| formula | symmetry | case | method | remark | result | lab value |
|---|---|---|---|---|---|---|
| Ga$_5$V$_2$ | #127 | (001) face | r2SCAN+rVV10 | - | E$_{vac}$ − E$_F$ 3.74 eV | - |
| Cd | Fm-3m | (100) surface | r2SCAN | - | specific surface energy 0.67 J m-2 | Cd (phase not stated): mean surface energy 0.675 J/m² (563 to 573 K) |
| ClGdHf$_3$O$_{23}$Ti$_8$ | #1 | - | r2SCAN | the magnetic order is undecided | site magnetic moment (max.) 6.81 μ_B; saturation magnetization 0.19 T | - |
| CdInPSe | #160 | - | r2SCAN+rVV10 | - | atomic volume 26.8 Å³ per atom | - |
| In$_3$Ru$_4$Zr$_6$ | #139 | - | PBEsol | - | formation energy per atom -0.46 eV per atom | - |
| YInNHS2 | R-3m | - | HSEsol | - | formation energy per atom -1.12 eV per atom | - |
| MoWZr | #74 | (121) face | PBEsol | - | specific surface energy 3.00 J m-2 | - |
| OsAsP | Pmn21 | - | r2SCAN | - | formation energy per atom -0.44 eV per atom | - |
| Cr$_2$O$_9$W$_2$ | #167 | - | r2SCAN+U | - | compression modulus 204 GPa | - |
| AgCl$_3$Cs$_2$ | #62 | neutral vacancy on the silver sublattice | r2SCAN+rVV10 | - | vacancy-induced change in total magnetic moment 0.76 μ_B | - |
| Sc2ZrNi4Si4 | Immm | - | r2SCAN | - | compression modulus 161 GPa | - |
| AuS$_2$Sc | #166 | - | HSE06 | - | magnetic moment per atom 0.00 μB/atom | - |
| Os4ZnAl6Ge | P2 | - | r2SCAN | - | magnetic moment per atom 0.00 μB/atom | - |
| Rb$_3$S$_4$Se | #116 | - | r2SCAN+rVV10 | - | formation energy per atom -0.73 eV per atom | - |
| CaHf$_6$Li$_{18}$Mg$_2$N$_{24}$Zr$_6$ | #12 | - | r2SCAN | - | formation energy per atom -1.36 eV per atom | - |
| CuMo$_2$O$_6$ | #2 | - | r2SCAN+U | the magnetic order is undecided | site magnetic moment (max.) 0.08 μ_B; saturation magnetization 0.03 T; absolute value of the spin polarization at E$_F$ 14 %; energy gain of the FM state over the most stable alternative spin configuration 1.7 meV per magnetic atom | - |
| AlNiSc | #62 | (201) face, no spin | r2SCAN | - | specific surface energy 1.73 J m-2 | - |
| CuLaSb$_2$ | #129 | (102) face | r2SCAN | - | E$_{vac}$ − E$_F$ 3.80 eV | - |
| Hf$_2$MgN$_2$O | #129 | - | r2SCAN | - | D$_{calc}$ 10.65 g/cc; energy above the convex hull of competing phases 99 meV atom⁻¹; cohesive energy (E$_{coh}$) 6.65 eV per atom; electronic density of states at the Fermi level N(E$_F$) 0.22 per eV per atom | - |
| scandium aluminate (ScAlO$_3$) | #12 | - | r2SCAN | - | magnetic moment per atom 0.00 μB/atom | - |
| tin monoxide (SnO) | #63 | - | optB86b-vdW | - | formation energy per atom -1.35 eV per atom | SnO (tetragonal, P4/nmm): formation enthalpy -286 kJ/mol |
| Ca$_3$LiO$_6$Sb | #167 | - | r2SCAN | - | compression modulus 99 GPa | - |
| GaIr$_9$Si$_3$Zn$_5$ | #38 | - | r2SCAN | - | D$_{calc}$ 15.34 g/cc; energy above the convex hull of competing phases 36 meV atom⁻¹; cohesive energy (E$_{coh}$) 5.35 eV per atom; electronic density of states at the Fermi level N(E$_F$) 0.14 per eV per atom | - |
| Ba$_4$CdInPt$_4$Zn$_2$ | #16 | - | PBEsol | - | magnetic moment per atom 0.00 μB/atom | - |
| CCuKO$_3$ | #73 | - | r2SCAN | - | compression modulus 37 GPa | - |
| Hf$_{15}$N$_{16}$ | #229 | - | r2SCAN+rVV10 | - | elongation ratio of the Wulff shape 1; degree of flatness of the equilibrium particle shape 1; weighted surface energy γ̄ (Wulff shape) 1.95 J m-2; E$_{form}$ (5 nm NP) -1.764 eV per atom | - |
| As$_2$Ba$_2$Mg$_2$Se | #166 | - | r2SCAN | - | shear modulus 32 GPa; Young's modulus E 77 GPa | - |
| CaGaPd$_2$ | #225 | - | r2SCAN | - | magnetic moment per atom 0.00 μB/atom | - |
| AuCuSc$_2$ | #225 | (111) face | r2SCAN | - | E$_{vac}$ − E$_F$ 3.14 eV | - |
| half-Heusler TiCoSb | F-43m | Fe on Co's site | a hydrogen-like model (on r2SCAN's band mass) | a hydrogen-like estimate | E$_A$ − E$_V$ 0.03 eV; ionization energy of the deepest defect level, measured from the nearer band edge 0.03 eV | - |
| HfNi$_4$Pt | #216 | - | r2SCAN | - | shear modulus 108 GPa; Young's modulus E 280 GPa | - |
| Ni$_2$SnZr$_2$ | #136 | - | r2SCAN | - | formation energy per atom -0.60 eV per atom | - |